DFT results

At the DD-r2SCAN level, a substitutional Mg impurity at the Hf site adjacent to a substitutional Ti impurity at the Hf site (MgHf–TiHf) in monoclinic hafnium oxide in P21/c (total magnetic moment 0 μB for q = 0 and 1 μB for q = -1, metastable configuration at q = -1) (remark: one charge is never the lowest (negative U); the host also self-traps holes; such barriers missed their lab check, and real ones can be far lower) shows a classical barrier for hole capture at charge state -1 (configuration-coordinate diagram) of 2.21 eV and an activation barrier for capture of a hole at charge -1, Marcus model of 1.76 eV.

At the DD-r2SCAN level, P on C's site next to a vacancy of C in 4H-SiC in P63mc (on the hexagonal site of C and the quasi-cubic site of C, net spin 1 μB at charge +2 and 0 μB at charge +1, in a metastable form at charge +2) (remark: from an extrapolated curve; such barriers missed their lab check, and real ones can be far lower) shows a height of the crossing point above the initial-state minimum in the configuration coordinate diagram, electron capture at q = +2 of 2.25 eV.

At the HISS level, Bi at a substitutional site adjacent to Bi at a substitutional site (BiSi–BiSi) in diamond cubic silicon in Fd-3m (M_tot = 1 μ_B at q = +1, M_tot = 0 μ_B at q = 0) (remark: one charge is never the lowest (negative U); it has rearranged away from the named sites; the pair isn't bound at some charges; one vibration describes it poorly; from an extrapolated curve; such barriers missed their lab check, and real ones can be far lower) shows a height of the crossing point above the initial-state minimum in the configuration coordinate diagram, electron capture at q = +1 of 0.00 eV, a Marcus activation energy for electron capture by the defect in charge state +1 of 0.00 eV and an activation barrier for capture of a hole at charge 0, Marcus model of 0.32 eV.

According to HSE06, Ag on Si's site in zinc-blende SiGe in F-43m (an ordered alloy, net spin 2 μB at charge -1 and 1 μB at charge -2) (remark: the spin is unsure; from an extrapolated curve; such barriers missed their lab check, and real ones can be far lower) has a height of the crossing point above the initial-state minimum in the configuration coordinate diagram, electron capture at q = -1 of 0.03 eV and a classical barrier for hole capture at charge state -2 (configuration-coordinate diagram) of 1.45 eV.

At the HISS level, Mg on Ti's site in anatase TiO2 in I41/amd (net spin 1 μB at charge +1 and 0 μB at charge 0) (remark: the same atoms are lower as another defect; such barriers missed their lab check, and real ones can be far lower) shows a height of the crossing point above the initial-state minimum in the configuration coordinate diagram, electron capture at q = +1 of 0.28 eV and a Marcus activation energy for electron capture by the defect in charge state +1 of 0.27 eV.

At the HSE06 level, Be on Ga's site next to Ca on Ga's site in wurtzite GaN in P63mc (net spin 0 μB at charge 0 and 1 μB at charge -1) (remark: the carrier changes its orbital on the way; one vibration describes it poorly; such barriers missed their lab check, and real ones can be far lower) shows a classical barrier for hole capture at charge state -1 (configuration-coordinate diagram) of 0.39 eV.

At the r2SCAN level, a substitutional Pt impurity at the Ti site (PtTi) in antiferrodistortive strontium titanate (M_tot = 1 μ_B at q = +1, M_tot = 0 μ_B at q = 0) (remark: depends on the cell's size; may include a distortion of the host itself; such barriers missed their lab check, and real ones can be far lower) shows a height of the crossing point above the initial-state minimum in the configuration coordinate diagram, electron capture at q = +1 of 0.69 eV.

At the DD-r2SCAN level, Zn on Hf's site in HfZrO4 in Pc (net spin 0 μB at charge 0 and 1 μB at charge -1) (remark: a lower electronic state was found; one charge is never the lowest (negative U); one vibration describes it poorly; the carrier changes its orbital on the way; the host also self-traps holes; such barriers missed their lab check, and real ones can be far lower) shows a classical barrier for hole capture at charge state -1 (configuration-coordinate diagram) of 0.42 eV and an activation barrier for capture of a hole at charge -1, Marcus model of 0.20 eV.

At the DD-r2SCAN level, a substitutional Ge impurity at the Si site adjacent to an O-site vacancy (GeSi–VO) in quartz (silica) in P3221 (total magnetic moment 1 μB for q = +1 and 0 μB for q = 0, metastable configuration at q = +1) (remark: one charge is never the lowest (negative U); one vibration describes it poorly; such barriers missed their lab check, and real ones can be far lower) shows a classical barrier for hole capture at charge state 0 (configuration-coordinate diagram) of 0.30 eV and an activation barrier for capture of a hole at charge 0, Marcus model of 0.02 eV.

According to DD-r2SCAN, an As-site vacancy (VAs) in cubic boron arsenide in F-43m (M_tot = 0 μ_B at q = +1, M_tot = 1 μ_B at q = 0) (remark: the same atoms are lower as another defect; such barriers missed their lab check, and real ones can be far lower) has a classical barrier for hole capture at charge state 0 (configuration-coordinate diagram) of 1.46 eV and an activation barrier for capture of a hole at charge 0, Marcus model of 1.57 eV.

At the HSE06 level, a substitutional F impurity at the O site (FO) in alpha-quartz germanium dioxide in P3121 (M_tot = 0 μ_B at q = +1, M_tot = 1 μ_B at q = 0) (remark: one charge is never the lowest (negative U); one vibration describes it poorly; from an extrapolated curve; such barriers missed their lab check, and real ones can be far lower) shows a height of the crossing point above the initial-state minimum in the configuration coordinate diagram, electron capture at q = +1 of 0.21 eV, a Marcus activation energy for electron capture by the defect in charge state +1 of 0.20 eV and an activation barrier for capture of a hole at charge 0, Marcus model of 0.74 eV.

At the r2SCAN level, vanadium (V, which isn't a vacancy) on Mg's site in MgO in Fm-3m (net spin 2 μB at charge +1 and 3 μB at charge 0) (remark: the carrier changes its orbital on the way; from an extrapolated curve; such barriers missed their lab check, and real ones can be far lower) shows a height of the crossing point above the initial-state minimum in the configuration coordinate diagram, electron capture at q = +1 of 0.39 eV and a classical barrier for hole capture at charge state 0 (configuration-coordinate diagram) of 0.60 eV.

At the r2SCAN level, a substitutional Sn impurity at the In site adjacent to a substitutional W impurity at the In site (SnIn–WIn) in monoclinic IGZO (InGaZnO4) in P2/m (ordered cations, on the In site with 6 O neighbours (mean 2.19 Å) and the In site with 6 O neighbours (mean 2.19 Å), spin 1 μB at q = +3 and 2 μB at q = +2, metastable configuration at q = +2) (remark: the pair isn't bound at some charges; such barriers missed their lab check, and real ones can be far lower) shows a classical barrier for hole capture at charge state +2 (configuration-coordinate diagram) of 0.13 eV.

According to r2SCAN, interstitial O in cubic Y2O3 in Ia-3 (net spin 0 μB at charge +2 and 1 μB at charge +1) (remark: the carrier changes its orbital on the way; one vibration describes it poorly; one charge would lose its carrier to a band; the host also self-traps holes; such barriers missed their lab check, and real ones can be far lower) has a classical barrier for hole capture at charge state +1 (configuration-coordinate diagram) of 1.60 eV.

At the HISS level, Re on Ga's site in β-Ga2O3 in C2/m (on the Ga site with 6 O neighbours at a mean 2.00 Å, net spin 2 μB at charge +2 and 3 μB at charge +1) (remark: the carrier changes its orbital on the way; such barriers missed their lab check, and real ones can be far lower) shows a height of the crossing point above the initial-state minimum in the configuration coordinate diagram, electron capture at q = +2 of 0.98 eV and a Marcus activation energy for electron capture by the defect in charge state +2 of 1.03 eV.

At the HSE06 level, Se on As's site next to a vacancy of As in zinc-blende GaAs in F-43m (net spin 1 μB at charge -1 and 0 μB at charge -2, in a metastable form at charge -1) (remark: one charge is never the lowest (negative U); the same atoms are lower as another defect; it has rearranged away from the named sites; from an extrapolated curve; such barriers missed their lab check, and real ones can be far lower) shows a classical barrier for hole capture at charge state -2 (configuration-coordinate diagram) of 0.70 eV.

According to r2SCAN, a substitutional Zr impurity at the Al site (ZrAl) in α-alumina in R-3c (M_tot = 0 μ_B at q = +1, M_tot = 1 μ_B at q = 0) (remark: such barriers missed their lab check, and real ones can be far lower) has a height of the crossing point above the initial-state minimum in the configuration coordinate diagram, electron capture at q = +1 of 0.11 eV and a Marcus activation energy for electron capture by the defect in charge state +1 of 0.08 eV.

At the HSE06 level, a substitutional Mg impurity at the Zr site (MgZr) in baddeleyite (zirconia) (M_tot = 2 μ_B at q = +2, M_tot = 1 μ_B at q = +1) (remark: the same atoms are lower as another defect; the host also self-traps holes; from an extrapolated curve; such barriers missed their lab check, and real ones can be far lower) shows a classical barrier for hole capture at charge state +1 (configuration-coordinate diagram) of 0.15 eV and an activation barrier for capture of a hole at charge +1, Marcus model of 0.16 eV.

At the HSE06 level, an O self-interstitial (O_i) in A-lanthanum oxide (M_tot = 1 μ_B at q = +1, M_tot = 0 μ_B at q = 0) (remark: one charge is never the lowest (negative U); the host also self-traps holes; from an extrapolated curve; such barriers missed their lab check, and real ones can be far lower) shows a classical barrier for hole capture at charge state 0 (configuration-coordinate diagram) of 0.09 eV and an activation barrier for capture of a hole at charge 0, Marcus model of 0.10 eV.

According to HISS, a substitutional Ti impurity at the Hf site (TiHf) in zircon-type hafnium silicate (M_tot = 0 μ_B at q = 0, M_tot = 1 μ_B at q = -1) (remark: such barriers missed their lab check, and real ones can be far lower) has a height of the crossing point above the initial-state minimum in the configuration coordinate diagram, electron capture at q = 0 of 2.43 eV, a classical barrier for hole capture at charge state -1 (configuration-coordinate diagram) of 2.21 eV and an activation barrier for capture of a hole at charge -1, Marcus model of 1.95 eV.

At the DD-r2SCAN level, a substitutional Sb impurity at the Zn site (SbZn) in wurtzite zinc oxide in P63mc (total magnetic moment 0 μB for q = +3 and 1 μB for q = +2, metastable configuration at q = +3) (remark: one charge is never the lowest (negative U); from an extrapolated curve; such barriers missed their lab check, and real ones can be far lower) shows a height of the crossing point above the initial-state minimum in the configuration coordinate diagram, electron capture at q = +3 of 0.24 eV, a Marcus activation energy for electron capture by the defect in charge state +3 of 0.10 eV and an activation barrier for capture of a hole at charge +2, Marcus model of 0.12 eV.

According to r2SCAN, a substitutional Ti impurity at the Zn site (TiZn) in sphalerite (zinc sulfide) (M_tot = 0 μ_B at q = +2, M_tot = 1 μ_B at q = +1) (remark: from an extrapolated curve; such barriers missed their lab check, and real ones can be far lower) has a height of the crossing point above the initial-state minimum in the configuration coordinate diagram, electron capture at q = +2 of 1.96 eV.

According to DD-r2SCAN, a substitutional Ag impurity at the In site (AgIn) in c-indium oxide (In site with 6 O ligands, mean bond length 2.18 Å, net spin moment 0 μB when the charge is +2 and 1 μB when it is +1) (remark: a lower electronic state was found; the host also self-traps holes; such barriers missed their lab check, and real ones can be far lower) has a classical barrier for hole capture at charge state +1 (configuration-coordinate diagram) of 0.00 eV and an activation barrier for capture of a hole at charge +1, Marcus model of 0.01 eV.